First-principles data

* GaAl2N3 (P3m1, no. 156), neutral N vacancy defect (next to 1 Al and 3 Ga), 24-atom supercell: PBE (remark: doubtful) net spin magnetization integrated over the cell 0.062 μB, largest local magnetic moment (spin contribution) 0.003 μB
* (010)-oriented ordered W0.75Mo0.25 surface (Cmmm, no. 65), film 4.5 angstroms in thickness: r²SCAN+SOC γ_surf 3.27 J/m²